Y4Rh3Bi8 (P-4m2), neutral Y-on-Bi antisite (site 2 of 4), 30-atom cell
functional: r²SCAN+SOC
remark: doubtful
density of states within about 0.4 eV of the Fermi level: 0.648 states/eV per atom

RuAg2Zn5 (C2/m)
functional: DFT (r2SCAN)
lattice constant a: 5.503 Å
lattice constant b: 5.500 Å
lattice constant c: 8.142 Å

tetragonal AlIrSc2 (P4/mmm, #123)
functional: OFR2
theoretical band gap: 0.00 eV

monoclinic Cu2MgSSiTe3 (Cm, #8)
functional: DFT (PBEsol)
volume: 24.7 Å³/atom

Ta3W (P4/mmm), Hf substituting for W, 1 in 8
functional: DFT (r2SCAN)
density of states within about 0.4 eV of the Fermi level: 1.071 states/eV per atom

tetragonal Al4GaSb5 (I-4m2, #119), (100) facet, 4.4 Å thin film
functional: hybrid DFT (HSE06)
surface energy: 0.50 J/m2

tetragonal InPt9Sn2 (P4/mmm, #123), aluminum atom occupying a platinum lattice site (site 3 of 4), 1 out of 36
functional: vdW-DF2
density of states within about 0.4 eV of the Fermi level: 0.350 states/eV per atom

orthorhombic magnesium orthosilicate (Mg2SiO4) (Cmc2_1, #36), copper atom occupying a magnesium lattice site (4-fold site), 1 out of 20
functional: MACE-MPA-0+D3(BJ) (machine-learned potential)
substitution energy: 4.77 eV

cubic F6GaIn2Na (Fm-3m, #225), neutral indium on the gallium site, relative to the pure elements, supercell of 40 atoms
functional: DFT (r2SCAN)
formation energy: 0.81 eV

monoclinic Al5GaN5P (Cm, #8), neutral aluminum-site vacancy (site 2 of 5), relative to the pure elements, supercell of 36 atoms
functional: DFT (r2SCAN)
formation energy: 2.59 eV

Hf6GaSb2 (P-62m), (10-10) surface, 6.5 Å film
functional: hybrid DFT (HSE06)
remark: doubtful: it includes the strain energy of another functional's geometry
surface energy: 1.75 J/m2

cubic AgCu4U (F-43m, #216)
functional: DFT (PBEsol)
remark: not the ground state
density of states within about 0.4 eV of the Fermi level: 1.498 states/eV per atom
spin polarisation near the Fermi level: 70.75 %
largest spin moment on one atom: 1.441 μB

monoclinic B2MoNi (P2_1/m, #11), (010) facet, 9.1 Å thin film
functional: rVV10
work function: 5.13 eV

monoclinic CFSr (C2/m, #12), (010) facet, 4.1 Å thin film
functional: hybrid DFT (HSE06)
electron affinity: 1.12 eV

Y2Rh3Si (P63/mmc)
functional: vdW-DF-C09
density of states within about 0.4 eV of the Fermi level: 0.517 states/eV per atom

tetragonal Al2GeSe (I-42d, #122), (110) facet, 4.1 Å thin film
functional: DFT (PBEsol)
surface energy: 0.57 J/m2